Computed values

Q: What does LDA give for an isolated sheet of SnAsSe<sub>3</sub> (2L, θ = 0°, Se aligned over a deeper Se atom)?
A: The work function is 5.31 eV.

Q: What does LDA give for an isolated sheet of SnPbSe<sub>2</sub> (bilayer, 180° twist, Pb on top of Sn) (remark: doubtful)?
A: The work function is 5.51 eV.

Q: What does HSE06+D3(BJ) give for an isolated sheet of Co<sub>2</sub>AsTe<sub>2</sub> (two monolayers stacked with a 180° twist, tellurium above tellurium) (remark: doubtful)?
A: The work function is 5.02 eV.

Task: estimate the vdW-DF2 result for an isolated sheet of NiTe (2L, θ = 0°, Te aligned over a deeper Te atom) (remark: doubtful).
Answer: work function 5.00 eV

Task: estimate the LDA result for a sheet of SnHgSe2 (two layers, turned 180°, Se over Sn) (remark: doubtful).
Answer: work function 4.43 eV

Task: estimate the LDA result for an isolated sheet of ZnSnS<sub>2</sub> (2L, θ = 180°, S-over-hollow registry) (remark: doubtful).
Answer: work function 3.64 eV

Q: What does r2SCAN-L give for an isolated sheet of GaInSSe<sub>2</sub> (bilayer, 180° twist, Se on top of Ga) (remark: doubtful: the k-mesh, or the interpolation on it, may be too coarse)?
A: The work function is 3.99 eV.

Q: What does HSEsol give for a sheet of CoSe (two layers, parallel, Se over Se)?
A: The work function is 4.68 eV.